| Compound | Case | Theory | Remark | Relaxation volume in charge state +1 with the Fermi level at the valence band maximum [Å3] | ΔV<sub>rel</sub> (q = +1, E<sub>F</sub> = E<sub>C</sub>) [Å3] | Linear strain dependence of the formation energy under in-plane biaxial tension on (001), defect charge +1, Fermi level pinned at the valence band edge [meV/%] | Rate of change of the formation energy with uniaxial-stress tensile strain along [100], q = +1, Fermi energy at the valence band edge, lowest value over orientations [meV/%] | Maximum strain derivative of the defect formation energy over orientations, uniaxial tension along [100], charge state +1, Fermi level at the VBM [meV/%] |
|---|---|---|---|---|---|---|---|---|
| 4H-carborundum | P–C defect pair (P<sub>Si</sub>–C<sub>Si</sub>), ground-state structure at each charge state q | r2SCAN | not checked against measurements | -12.1 | -11.8 | 282 | 107 | 121 |